First-principles data

Crystal  Case  Functional  Remark  Result
α-cristobalite SiO2(101) with 4.9 F per nm², then modified (added HF: 1.2 per nm²)  recoil ejection of H2O from the surface, kick along the outward normal to the group H2O as a whole, which has no covalent bonds to the surface and whose O lies 0.46 Å below the highest atom, 1.63 nm² cell at 0 K, one trajectory after a recoil of 0.2623 eV  r2SCAN molecular dynamics  may be off, as the trajectory didn't conserve energy well  maximum slab-atom displacement d_max as the H2O clears the surface 0.57 angstrom
CF4 adsorbed on GaN(0001) with OH on 3/4 of the top Ga atoms and H2O on the remaining 1/4  non-dissociative adsorption, θ = 0.95 nm⁻²  rev-vdW-DF2//r2SCAN+rVV10  not checked against measurements; the slab has an unscreened polarization field; the surface is metastable, as it has a lower form  E_ads (negative for stable adsorption) -0.15 eV